DFT results

Within GGA-PBEsol, TaTiMo (space group I4mm) is found to have an elastic constant C$_{44}$ of -6.95 GPa, a Drude plasma energy ħω_p averaged over directions of 5.525 eV, a basal-plane Drude plasma energy ħω_p of 6.161 eV, a Drude ħω_p (c-axis component) of 3.957 eV, a product of resistivity and electron mean free path, averaged over directions of 6.283 10⁻¹⁶ Ω m² and a ρ$_{0λ}$ within the basal plane of 5.138 10⁻¹⁶ Ω m².
Within DFT-LDA, Pb2HgTe3 (space group P-3m1) is found to have a mean atomic volume of 30.1 A^3/atom.